Computed values

tetragonal TiSiC$_2$ (P-4m2, no. 115) was studied in DFT-LDA, where its theoretical band gap equals 0.29 eV.